Calculations on a Pca2_1 HfO2 (001) slab in vacuum (6 cation layers) (polar axis c, at -1.5% biaxial strain, with 1 × (OH⁻ added on the positive face and H⁺ added on the negative face) per 25 Å² cell) with r2SCAN+rVV10 (remark: not checked against measurements) yield an in-plane stress along the 4.94 Å cell edge in the bulk crystal at the same strain (tensile positive) of -7.86 GPa, a normal stress in the film plane at 90° to the 4.94 Å cell edge for bulk material under identical strain (compression negative) of -8.32 GPa, a magnitude of σxy in the identically strained bulk (x along the 4.94 Å cell edge, y in-plane) of 0.03 GPa, a surface excess stress parallel to the cell edge of length 4.94 Å (positive values indicate tension) of 2.86 N/m, a tension-positive surface stress at right angles to the cell's 4.94 Å side of 0.07 N/m and a magnitude of the shear component of the surface stress along the 4.94 Å axis of 1.89 N/m.